DFT results

r2SCAN-D4//PBE0-D3(BJ) predicts that the gas-phase reaction Hf(OH) → Hf + OH (remark: not checked against measurements; spin-orbit coupling is treated only roughly) has a bond dissociation enthalpy at 298 K of 526.7 kJ/mol.
PBE0-D3(BJ) gives the gas-phase reaction Sn(NMe2)3(OiPr) → Sn(NMe2)3 + OiPr (remark: not checked against measurements) a bond dissociation enthalpy at 298 K of 288.7 kJ/mol and a reaction entropy at 298 K and 1 bar of 189 J/(mol K).
ωB97M(2)//PBE0-D3(BJ) gives the gas-phase reaction ScCp2(NMe2) → ScCp2 + NMe2 (remark: not checked against measurements) a bond dissociation enthalpy at 298 K of 332.5 kJ/mol.
r2SCAN-D4//PBE0-D3(BJ) predicts that the gas-phase reaction ScCp2H → ScCp2 + H (remark: not checked against measurements) has a bond dissociation enthalpy at 298 K of 279.2 kJ/mol.